We ran DD-PBE0 on HSE06 geometries on Li on Ga's site next to Mn on Ga's site in wurtzite GaN [P63mc] (charge -2, spin 2, about Cs symmetry, nucleus: Ga with 4 N at 1.92 to 1.96 Å, 3.2 Å from the atom with the most spin, mean of 2 alike) (remark: the isotropic part lacks core polarization) and found that its isotropic ⁶⁹Ga hyperfine coupling a is 11.6 MHz and its axial ⁶⁹Ga hyperfine coupling b (A∥ = a + 2b) is 0.78 MHz.

When the point defect Fe(Ga) in monoclinic Ga2O3 (charge -1, spin 2, on the Ga site with 6 O at a mean 2.00 Å, about Cs symmetry, nucleus: Ga with 4 O at 1.81 to 1.87 Å, 3.34 Å from the atom with the most spin, mean of 2 alike) is calculated with PBEsol on HSE06 geometries (remark: the isotropic part lacks core polarization), the isotropic ⁶⁹Ga hyperfine coupling a is 8.71 MHz and the axial ⁶⁹Ga hyperfine coupling b (A∥ = a + 2b) is 0.73 MHz.

When Ga on As's site next to a vacancy of As in zinc-blende GaAs [F-43m] (charge +2, spin 1/2, about Cs symmetry, nucleus: Ga with 4 As at 2.45 to 2.47 Å, 6.15 Å from the atom with the most spin, mean of 2 alike) is calculated with DD-PBE0 on HSE06 geometries (remark: probably depends on the cell's size; the isotropic part lacks core polarization), the isotropic ⁶⁹Ga hyperfine coupling a is 18.1 MHz and the axial ⁶⁹Ga hyperfine coupling b (A∥ = a + 2b) is 6.22 MHz.

We ran r2SCAN on HSE06 geometries on the Ga(Al)–Hf(Al) center in w-AlN (charge 0, spin 1/2, about C1 symmetry, nucleus: Ga with 4 N at 1.93 to 1.95 Å, part of the defect, 3.14 Å from the atom with the most spin) (remark: rough, as it's sensitive to the k-mesh; the isotropic part lacks core polarization; in a test radical the isotropic part was over 25% off the all-electron value) and found that its isotropic ⁶⁹Ga hyperfine coupling a is -10.4 MHz and its axial ⁶⁹Ga hyperfine coupling b (A∥ = a + 2b) is -0.82 MHz.

We ran r2SCAN on HSE06 geometries on the point defect Sn(P) in zinc blende GaP (charge +1, spin 1, about C3v symmetry, nucleus: Ga with 4 P at 2.35 to 2.38 Å, 5.98 Å from the atom with the most spin, mean of 6 alike) (remark: the ground state is unsure; the isotropic part lacks core polarization; in a test radical the isotropic part was over 25% off the all-electron value) and found that its isotropic ⁶⁹Ga hyperfine coupling a is 5.12 MHz and its axial ⁶⁹Ga hyperfine coupling b (A∥ = a + 2b) is 3.30 MHz.

When the Cl(O)–Ga(Al) center in sapphire (Al2O3) (charge +2, spin 1/2, about C1 symmetry, nucleus: Ga with 4 O at 1.80 to 2.11 Å and 1 Cl at 2.33 Å, part of the defect, 2.63 Å from the atom with the most spin) is calculated with r2SCAN on HSE06 geometries (remark: the isotropic part lacks core polarization; in a test radical the isotropic part was over 25% off the all-electron value), the isotropic ⁶⁹Ga hyperfine coupling a is -18.8 MHz and the axial ⁶⁹Ga hyperfine coupling b (A∥ = a + 2b) is 0.49 MHz.

We ran PBEsol on HSE06 geometries on the Ga(Mg)–Sc(Mg) center in periclase (MgO) (charge -1, spin 1/2, about C2v symmetry, nucleus: Ga with 6 O at 2.19 to 2.44 Å, part of the defect, 2.71 Å from the atom with the most spin) (remark: not a gapped ground state in this method; the isotropic part lacks core polarization) and found that its isotropic ⁶⁹Ga hyperfine coupling a is -323 MHz and its axial ⁶⁹Ga hyperfine coupling b (A∥ = a + 2b) is -8.64 MHz.

When the point defect Re(Ga) in InGaZnO4 [P2/m] (Ga and Zn ordered in rows, charge +1, spin 3/2, about C1 symmetry, nucleus: Ga with 5 O at 1.85 to 2.21 Å, 3.5 Å from the atom with the most spin) is calculated with PBEsol on HSE06 geometries (remark: the isotropic part lacks core polarization), the isotropic ⁶⁹Ga hyperfine coupling a is 115 MHz and the axial ⁶⁹Ga hyperfine coupling b (A∥ = a + 2b) is 2.36 MHz.